monoclinic NaSbS2 (C2/c) / r2SCAN / effective mass of electrons 0.46 mₑ
mercury tin sulfide (HgSn2S5) (P21/m) / r2SCAN+rVV10 / effective mass of electrons 0.70 mₑ
Ba2Cd(BO3)2 (C2/m) / r2SCAN / effective mass of electrons 0.48 mₑ
WMoSeS3 (P3m1) / r2SCAN+D4 / effective mass of electrons 0.52 mₑ
InHfS3Cl (Pmma) / r2SCAN+rVV10 / effective mass of electrons 0.73 mₑ
Ge6HBr5 (P3m1) / r2SCAN / effective mass of electrons 0.17 mₑ
BaSiN2 (Cmce) / r2SCAN / effective mass of electrons 0.98 mₑ
CrSeBr (Pmmn) / r2SCAN / effective mass of electrons 0.68 mₑ
CaLuON (P4/mmm) / r2SCAN / effective mass of electrons 0.26 mₑ
CdSnTeO6 (P312) / r2SCAN+rVV10 / effective mass of electrons 0.27 mₑ
CaPbSb2I4 (P3m1) / r2SCAN+rVV10 / effective mass of electrons 0.17 mₑ
indium gallium telluride (InGaTe2) (R3m) / r2SCAN / effective mass of electrons 0.32 mₑ